Computed values

- an O vacancy near the interface of SiO2 on the polar faces of GaN, 3.0 Å into the amorphous SiO2 from interface 1, the Ga face, (0001), of GaN against SiO2, total charge 0, reaction: among the atoms of Si-Si + a free H atom, a step that breaks Ga-O and forms Si-H: DFT-r2SCAN (remark: one path at one site in one model; the start was held apart, and is no minimum; not checked against measurements) initial-state energy relative to the neutral site and a free H atom -1.24 eV